Within r2SCAN, glassy aluminum hafnium niobium oxide (Al$_{0.4}$Hf$_{0.36}$Nb$_{0.24}$O$_{1.92}$) (remark: a learned potential made the glass) is found to have a static dielectric constant of 15.7.
amorphous Y66Zr34 oxynitride with 25% N was studied in r2SCAN (remark: a learned potential made the glass), where its static dielectric constant equals 21.3.
Within r2SCAN, glassy ZrAlON (31.4 at.% Zr, 3.9 at.% Al, 57 at.% O and 7.8 at.% N) (remark: a learned potential made the glass) is found to have a static dielectric constant of 23.3.
non-crystalline Si$_{46}$C$_{11}$N$_{28}$H$_{15}$ (density 2.765 g/cm³) was studied in r2SCAN (remark: a learned potential made the glass), where its static dielectric constant equals 10.7.